{"compound": "pyrochlore gadolinium titanate(110) surface", "system": "terminated by a half layer of GdTi over 2 O, from the bulk band edges", "method": "HSE06", "electron affinity [eV]": 2.46}
{"compound": "PbSnTe2", "space_group": "R-3m", "system": "(10-14) surface, ending in PbSnTe2 over PbSnTe2, from the bulk band edges", "method": "r²SCAN+rVV10", "electron affinity [eV]": 3.85}
{"compound": "CuPt-ordered InGaP₂(011̄8) surface", "system": "terminated by P over InGaP, from the bulk band edges", "method": "r2SCAN", "electron affinity [eV]": 4.30}
{"compound": "marcasite-type ruthenium diphosphide(010) surface", "system": "terminated by P over Ru, from the bulk band edges", "method": "HSE06", "electron affinity [eV]": 5.09}
{"compound": "tetragonal AgMg₂InSe₄(110) surface", "space_group": "No. 121", "system": "terminated by Mg₂Se₂ over AgInSe₂, from the bulk band edges", "method": "HSE06", "electron affinity [eV]": 4.26}
{"compound": "monoclinic Sr₂NbMoO₆(100) surface", "space_group": "No. 12", "system": "terminated by 2 O over NbMo, from the bulk band edges", "method": "HSE06", "electron affinity [eV]": 2.52}
{"compound": "distorted perovskite calcium hafnium sulfide(001) surface", "system": "terminated by 2 S over S, from the bulk band edges", "method": "HSE06", "electron affinity [eV]": 4.13}
{"compound": "tetragonal Zn₃BeTe₄(110) surface", "space_group": "No. 121", "system": "terminated by ZnBeTe₂ over Te, from the bulk band edges", "method": "r²SCAN+rVV10", "electron affinity [eV]": 3.14}
{"compound": "trigonal Zn₄CoO₅(112̄0) surface", "space_group": "No. 156", "system": "terminated by Zn₄CoO₅ over Zn₄CoO₅, pattern: 1 of 2 that end so, from the bulk band edges", "method": "r²SCAN+U", "electron affinity [eV]": 4.83}
{"compound": "orthorhombic Ca₃Sn₂O₇(110) surface", "space_group": "No. 36", "system": "terminated by O (out of CaO) over Ca (out of CaO) and SnO₂, from the bulk band edges", "method": "HSE06", "electron affinity [eV]": 2.64}
{"compound": "monoclinic lanthanum dititanate(101̄) surface", "system": "terminated by O over O, from the bulk band edges", "method": "r2SCAN", "electron affinity [eV]": 2.79}
{"compound": "Ag3RhF6", "space_group": "C2/m", "system": "(100) surface, ending in F over Ag, from the bulk band edges", "method": "HSE06", "electron affinity [eV]": 4.72}
{"compound": "orthorhombic K₂NaMnO₄(101) surface", "space_group": "No. 70", "system": "terminated by K over Na, from the bulk band edges", "method": "r²SCAN+U", "electron affinity [eV]": 0.51}
{"compound": "monoclinic BaWO₄ (barium tungstate)", "space_group": "No. 14", "system": "(010) surface plane, terminated by a half layer of O over a half layer of O, O, O, BaW, a half layer of O and O, from the bulk band edges", "method": "r2SCAN", "electron affinity [eV]": 2.70}
{"compound": "monoclinic GeNTe(023) surface", "space_group": "No. 12", "system": "terminated by a half layer of Te over Ge, Ge, 2 Te and Ge, from the bulk band edges", "method": "HSE06", "electron affinity [eV]": 3.65}
{"compound": "tetragonal Ag₂GaBSe₄(101) surface", "space_group": "No. 82", "system": "terminated by Se over Ga, from the bulk band edges", "method": "HSE06", "electron affinity [eV]": 4.05}
{"compound": "monoclinic RbH₂PO₃ (rubidium dihydrogen phosphite)", "space_group": "No. 14", "system": "(010) surface plane, terminated by H (out of H₂O) over Rb (out of RbO), a half layer of P₂O₂, O (out of RbO), 2 H, O, HO (out of H₂O) and O, from the bulk band edges", "method": "HSE06", "electron affinity [eV]": -0.89}
{"compound": "orthorhombic Ba₂BiAlS₅(130) surface", "space_group": "No. 36", "system": "terminated by S over 2 S and S, from the bulk band edges", "method": "r²SCAN+rVV10", "electron affinity [eV]": 3.47}
{"compound": "Cu2In2Se3S", "space_group": "C2", "system": "(001) surface, ending in Cu over Se, from the bulk band edges", "method": "r2SCAN", "electron affinity [eV]": 4.91}
{"compound": "orthorhombic LaGaOS₂(010) surface", "space_group": "No. 57", "system": "terminated by S over La, from the bulk band edges", "method": "HSE06", "electron affinity [eV]": 3.38}
{"compound": "Ag2Zr(SeO3)2F2", "space_group": "Cmce", "system": "(131) surface, ending in F over SeO2, from the bulk band edges", "method": "HSE06", "electron affinity [eV]": 3.32}
{"compound": "orthorhombic Hg₂CdS₃(110) surface", "space_group": "No. 36", "system": "terminated by HgCdS₂ over HgCdS₂, from the bulk band edges", "method": "HSE06", "electron affinity [eV]": 5.07}
{"compound": "cubic double perovskite Sr₂AlSbO₆(100) surface", "system": "terminated by Sr₂O₂ over AlSbO₄, from the bulk band edges", "method": "r2SCAN", "electron affinity [eV]": 0.98}
{"compound": "Ca2BiVO6", "space_group": "Cmc21", "system": "(130) surface, ending in CaO over O, from the bulk band edges", "method": "r2SCAN", "electron affinity [eV]": 2.19}